Computed values

Calculations on Al substituting for Sn in TiSnS4 in Pnc2 (1 in 4) with r2SCAN meta-GGA yield a substitution energy E_sub of -1.26 eV.
With r2SCAN meta-GGA, we obtain for Li substituting for Ta (LiTa) in baddeleyite-type TaNO (site fraction 1/8) a substitution energy E_sub of 6.99 eV.
Calculations on P substituting for N (PN) in Ti3CAsN in P-3m1, #164 (site fraction 1/8) with MACE-MPA-0 (machine-learned potential) yield a substitution energy E_sub of 2.05 eV.
With HSE06 hybrid DFT, we obtain for Mn substituting for Bi (MnBi) (site 2 of 2) in Ba8Bi5Te in I-4, #82 (site fraction 1/10) (remark: doubtful: it includes the strain energy of another functional's geometry) a substitution energy E_sub of 2.48 eV.
Calculations on Sb substituting for Se (SbSe) in ordered AgIn0.5Ga0.5SeTe in C2, #5 (site fraction 1/8) with mBEEF (remark: doubtful: it includes the strain energy of another functional's geometry) yield a substitution energy E_sub of 1.37 eV.
Calculations on Ge substituting for Sb (GeSb) in BiSbAs2 in R3m, #160 (site fraction 1/7) with DFT-LDA (remark: doubtful: it includes the strain energy of another functional's geometry) yield a substitution energy E_sub of -0.01 eV.
With r²SCAN+SOC, we obtain for W substituting for vanadium (W(V)) in A15 V3Pt (site fraction 1/24) (remark: doubtful: it includes the strain energy of another functional's geometry) a substitution energy E_sub of 0.76 eV.
With DFT-LDA, we obtain for Li substituting for Ga (LiGa) in Nb2GaC MAX phase (site fraction 1/8) (remark: doubtful: it includes the strain energy of another functional's geometry) a substitution energy E_sub of 1.53 eV.
With HSE06 hybrid DFT, we obtain for Ga substituting for In (GaIn) in Hf3Fe2In3 in P31m, #157 (site fraction 1/9) a substitution energy E_sub of -0.36 eV.
Calculations on Ti substituting for Zr in ZrWN2 in P-6m2 (1 in 8) with DFT (PBEsol) yield a substitution energy E_sub of -0.29 eV.
With r²SCAN+rVV10, we obtain for Ni substituting for Ir (NiIr) in TiIrAu in C2/m, #12 (site fraction 1/12) a substitution energy E_sub of 0.41 eV.
Calculations on Zr substituting for Ti in HfTi2B4 in Immm (1 in 10) with MS0 (remark: doubtful: it includes the strain energy of another functional's geometry) yield a substitution energy E_sub of 0.63 eV.
With DFT-LDA, we obtain for Mo substituting for Al (MoAl) in chalcopyrite AgAlTe2 (site fraction 1/8) (remark: doubtful: it includes the strain energy of another functional's geometry) a substitution energy E_sub of 3.58 eV.
With DFT (PBEsol), we obtain for Na substituting for Si in Cr3Si in Pm-3n (1 in 8) a substitution energy E_sub of 6.65 eV.
With DFT (PBEsol), we obtain for Ge substituting for Si (GeSi) in Fe5Si in P4/mmm, #123 (site fraction 1/4) a substitution energy E_sub of 1.03 eV.
With HSE06 hybrid DFT, we obtain for Mo substituting for W (MoW) in Zr3WN6 in Cmc21, #36 (site fraction 1/4) (remark: doubtful: it includes the strain energy of another functional's geometry) a substitution energy E_sub of 0.30 eV.
With HSE06 hybrid DFT, we obtain for Si substituting for Ti (SiTi) in Ti2Rh in I4/mmm, #139 (site fraction 1/18) a substitution energy E_sub of -0.44 eV.
With DFT-LDA, we obtain for Cl substituting for S (ClS) (site 2 of 2) in AgAlS2 in Pna21, #33 (site fraction 1/16) (remark: doubtful: it includes the strain energy of another functional's geometry) a substitution energy E_sub of 1.74 eV.
With r2SCAN meta-GGA, we obtain for Ni substituting for Zn (NiZn) in CaZnIn in P31m, #157 (site fraction 1/9) a substitution energy E_sub of 0.53 eV.
With DFT (PBEsol), we obtain for Ga substituting for Al in Sc3AlO in Pm-3m (1 in 8) a substitution energy E_sub of -0.39 eV.
With DFT-LDA, we obtain for Al substituting for Ti (AlTi) in TiSn3S2Se6 in P3m1, #156 (site fraction 1/4) (remark: doubtful: it includes the strain energy of another functional's geometry) a substitution energy E_sub of 1.54 eV.
With r²SCAN+D3(BJ), we obtain for Se substituting for As (site 4 of 4) in In2Ga3AlAs6 in Pmm2 (1 in 12) (remark: doubtful: it includes the strain energy of another functional's geometry) a substitution energy E_sub of 0.27 eV.
Calculations on Ir substituting for Zr in Ruddlesden-Popper Ba2ZrO4 in I4/mmm (1 in 5) with DFT-LDA (remark: doubtful: it includes the strain energy of another functional's geometry) yield a substitution energy E_sub of 7.98 eV.
With BEEF-vdW, we obtain for S substituting for Te (STe) (site 3 of 4) in ordered ZnSe0.5Te0.5 in P3m1, #156 (site fraction 1/12) (remark: doubtful: it includes the strain energy of another functional's geometry) a substitution energy E_sub of -0.77 eV.
Calculations on Cl substituting for Te (4-fold site) in InGaSTe in Pm (1 in 8) with DFT (PBEsol) yield a substitution energy E_sub of -0.58 eV.
Calculations on Ag substituting for Au (AgAu) in AuCu4Sn3 in Pmm2, #25 (site fraction 1/4) with DFT (PBEsol) yield a substitution energy E_sub of 0.35 eV.
With LAK, we obtain for Ge substituting for O in HgO in P3221 (1 in 12) (remark: doubtful: it includes the strain energy of another functional's geometry) a substitution energy E_sub of 2.69 eV.
With MACE-MPA-0 (machine-learned potential), we obtain for Ga substituting for Si in CoPdSi in P4/nmm (1 in 8) a substitution energy E_sub of 0.94 eV.
With DFT (PBEsol), we obtain for P substituting for N (PN) (next to 3 Hf and 3 Zr) in Hf3ZrC3N in Cm, #8 (site fraction 1/6) (remark: doubtful: it relaxed to a cell whose proportions differ from the given one's by over 8%) a substitution energy E_sub of 2.61 eV.
With r2SCAN meta-GGA, we obtain for Zn substituting for Al (ZnAl) (site 1 of 2) in Ga3AlN3As in Cm, #8 (site fraction 1/4) a substitution energy E_sub of 1.73 eV.
Calculations on Ta substituting for V in Y2V2O7 in Fd-3m (1 in 8) with r2SCAN meta-GGA yield a substitution energy E_sub of -2.17 eV.
Calculations on Bi substituting for Se (Bi(Se)) (site 1 of 2) in Mo2VSe2Te4 in P3m1, #156 (site fraction 1/8) with PET-OMat-S (machine-learned potential) (remark: doubtful: it includes the strain energy of another functional's geometry) yield a substitution energy E_sub of 1.74 eV.